Calculated properties

At the HSE06 hybrid DFT level, the Sc–vacancy complex (Sc_Si–V_Si) in 4H-SiC (P6_3mc, #186) (one Si(h) and one Si(k) site, total magnetic moment 2 μB in charge state -1 and 3 μB in charge state -2, metastable configuration for charge -1) (remark: the same atoms are lower as another defect; may be a broken-symmetry spin state; the spin is unsure; the pair isn't bound at some charges; such values missed their lab check) shows a relaxation energy (charge -1, from the geometry of charge -2) of 0.23 eV, a Huang Rhys factor (charge -1, from the geometry of charge -2) of 3.4, an effective phonon energy (charge -1, along the -1/-2 configuration coordinate) of 55 meV, a relaxation energy (charge -2, from the geometry of charge -1) of 0.24 eV, a Huang Rhys factor (charge -2, from the geometry of charge -1) of 3.4 and an effective phonon energy (charge -2, along the -1/-2 configuration coordinate) of 55 meV.
At the HISS level, Al on Ga's site next to a vacancy of Ga in wurtzite GaN (P63mc) (net spin 1 μB at charge -2 and 0 μB at charge -3) (remark: such values missed their lab check) shows a relaxation energy (charge -2, from the geometry of charge -3) of 0.70 eV, a Huang Rhys factor (charge -2, from the geometry of charge -3) of 15, an effective phonon energy (charge -2, along the -2/-3 configuration coordinate) of 40 meV, a relaxation energy (charge -3, from the geometry of charge -2) of 0.74 eV, a Huang Rhys factor (charge -3, from the geometry of charge -2) of 15 and an effective phonon energy (charge -3, along the -2/-3 configuration coordinate) of 44 meV.
According to HISS, a Ni-on-La substitution in A-type La2O3 (total magnetic moment 1 μB for q = -2 and 0 μB for q = -3) (remark: it has rearranged away from the named sites; a lower electronic state was found; such values missed their lab check) has a relaxation energy (charge -2, from the geometry of charge -3) of 1.29 eV, a Huang Rhys factor (charge -2, from the geometry of charge -3) of 49, an effective phonon energy (charge -2, along the -2/-3 configuration coordinate) of 22 meV, a relaxation energy (charge -3, from the geometry of charge -2) of 1.69 eV, a Huang Rhys factor (charge -3, from the geometry of charge -2) of 66 and an effective phonon energy (charge -3, along the -2/-3 configuration coordinate) of 23 meV.
At the HSE06 hybrid DFT level, substitutional Ag in C (Fd-3m, #227) (total magnetic moment 1 μB for q = +2 and 2 μB for q = +1) (remark: the spin is unsure; such values missed their lab check) shows a relaxation energy (charge +2, from the geometry of charge +1) of 0.18 eV, a Huang Rhys factor (charge +2, from the geometry of charge +1) of 5.4, an effective phonon energy (charge +2, along the +2/+1 configuration coordinate) of 33 meV, a relaxation energy (charge +1, from the geometry of charge +2) of 0.18 eV, a Huang Rhys factor (charge +1, from the geometry of charge +2) of 5.3 and an effective phonon energy (charge +1, along the +2/+1 configuration coordinate) of 33 meV.
At the r2SCAN meta-GGA level, the C–vacancy complex (C_O–V_O) in monoclinic HfO2 (P2_1/c, #14) (on O bonded to 4 Hf at 2.20 Å on average and O bonded to 3 Hf at 2.08 Å on average, magnetization 1 μB per cell at charge +3 and 0 μB per cell at charge +2, not the lowest-energy form at charge +3) (remark: it has rearranged away from the named sites; one charge is never the lowest (negative U); such values missed their lab check) shows a relaxation energy (charge +3, from the geometry of charge +2) of 0.96 eV, a Huang Rhys factor (charge +3, from the geometry of charge +2) of 33, an effective phonon energy (charge +3, along the +3/+2 configuration coordinate) of 23 meV, a relaxation energy (charge +2, from the geometry of charge +3) of 0.97 eV, a Huang Rhys factor (charge +2, from the geometry of charge +3) of 33 and an effective phonon energy (charge +2, along the +3/+2 configuration coordinate) of 24 meV.
At the HISS level, a Mo-on-Al substitution in alpha-Al2O3 (total magnetic moment 2 μB for q = +1 and 3 μB for q = 0) (remark: such values missed their lab check) shows a relaxation energy (charge +1, from the geometry of charge 0) of 1.16 eV, a Huang Rhys factor (charge +1, from the geometry of charge 0) of 12, an effective phonon energy (charge +1, along the +1/0 configuration coordinate) of 88 meV, a relaxation energy (charge 0, from the geometry of charge +1) of 1.18 eV, a Huang Rhys factor (charge 0, from the geometry of charge +1) of 13 and an effective phonon energy (charge 0, along the +1/0 configuration coordinate) of 87 meV.
According to HISS, an Os-on-Ga substitution in beta-Ga2O3 (gallium site having 6 oxygen neighbours, mean distance 2.00 Å, excess of spin-up over spin-down worth 2 μB at charge +1 and 1 μB at charge 0) (remark: such values missed their lab check) has a relaxation energy (charge +1, from the geometry of charge 0) of 0.90 eV, a Huang Rhys factor (charge +1, from the geometry of charge 0) of 14, an effective phonon energy (charge +1, along the +1/0 configuration coordinate) of 56 meV, a relaxation energy (charge 0, from the geometry of charge +1) of 0.88 eV, a Huang Rhys factor (charge 0, from the geometry of charge +1) of 15 and an effective phonon energy (charge 0, along the +1/0 configuration coordinate) of 54 meV.
According to HISS, the C–vacancy complex (C_N–V_Al) in AlN (total magnetization (μB): 1 for q = +1, 0 for q = 0, metastable minimum for q = +1) (remark: it has rearranged away from the named sites; one charge is never the lowest (negative U); the same atoms are lower as another defect; such values missed their lab check) has a relaxation energy (charge +1, from the geometry of charge 0) of 0.97 eV, a Huang Rhys factor (charge +1, from the geometry of charge 0) of 19, an effective phonon energy (charge +1, along the +1/0 configuration coordinate) of 45 meV, a relaxation energy (charge 0, from the geometry of charge +1) of 1.11 eV, a Huang Rhys factor (charge 0, from the geometry of charge +1) of 20 and an effective phonon energy (charge 0, along the +1/0 configuration coordinate) of 50 meV.
According to DD-r2SCAN, an interstitial Ta atom in β-Si3N4 (total magnetization (μB): 0 for q = -1, 1 for q = -2, metastable minimum for q = -1) (remark: one charge is never the lowest (negative U); a lower electronic state was found; the same atoms are lower as another defect; such values missed their lab check) has a relaxation energy (charge -1, from the geometry of charge -2) of 0.60 eV, a Huang Rhys factor (charge -1, from the geometry of charge -2) of 11, an effective phonon energy (charge -1, along the -1/-2 configuration coordinate) of 44 meV, a relaxation energy (charge -2, from the geometry of charge -1) of 0.59 eV, a Huang Rhys factor (charge -2, from the geometry of charge -1) of 9.9 and an effective phonon energy (charge -2, along the -1/-2 configuration coordinate) of 46 meV.
At the r2SCAN meta-GGA level, an interstitial Pt atom in Si (total magnetic moment 1 μB for q = +1 and 0 μB for q = 0) (remark: one charge would lose its carrier to a band; depends on the cell's size; such values missed their lab check) shows a relaxation energy (charge +1, from the geometry of charge 0) of 0.02 eV, a Huang Rhys factor (charge +1, from the geometry of charge 0) of 0.79, an effective phonon energy (charge +1, along the +1/0 configuration coordinate) of 19 meV, a relaxation energy (charge 0, from the geometry of charge +1) of 0.03 eV, a Huang Rhys factor (charge 0, from the geometry of charge +1) of 1.2 and an effective phonon energy (charge 0, along the +1/0 configuration coordinate) of 26 meV.
At the HISS level, the As–vacancy complex (As_Ga–V_Ga) in GaAs (total magnetic moment 1 μB for q = 0 and 0 μB for q = -1) (remark: such values missed their lab check) shows a relaxation energy (charge 0, from the geometry of charge -1) of 0.22 eV, a Huang Rhys factor (charge 0, from the geometry of charge -1) of 17, an effective phonon energy (charge 0, along the 0/-1 configuration coordinate) of 13 meV, a relaxation energy (charge -1, from the geometry of charge 0) of 0.35 eV, a Huang Rhys factor (charge -1, from the geometry of charge 0) of 24 and an effective phonon energy (charge -1, along the 0/-1 configuration coordinate) of 14 meV.
At the DD-r2SCAN level, Mg on Si's site next to interstitial Li in α-quartz SiO2 (P3221) (net spin 1 μB at charge +2 and 2 μB at charge +1, in a metastable form at charge +1) (remark: it has rearranged away from the named sites; the same atoms are lower as another defect; a lower electronic state was found; such values missed their lab check) shows a relaxation energy (charge +2, from the geometry of charge +1) of 1.56 eV and a relaxation energy (charge +1, from the geometry of charge +2) of 5.63 eV.
According to HISS, a vacancy of O next to a vacancy of O in HfZrO4 (Pc) (on the O site with 2 Hf + 2 Zr neighbours at a mean 2.19 Å and the O site with 2 Hf + 2 Zr neighbours at a mean 2.19 Å, net spin 0 μB at charge 0 and 1 μB at charge -1, in a metastable form at charge 0) (remark: one charge is never the lowest (negative U); such values missed their lab check) has a relaxation energy (charge 0, from the geometry of charge -1) of 0.77 eV, a Huang Rhys factor (charge 0, from the geometry of charge -1) of 18, an effective phonon energy (charge 0, along the 0/-1 configuration coordinate) of 32 meV, a relaxation energy (charge -1, from the geometry of charge 0) of 0.73 eV, a Huang Rhys factor (charge -1, from the geometry of charge 0) of 18 and an effective phonon energy (charge -1, along the 0/-1 configuration coordinate) of 31 meV.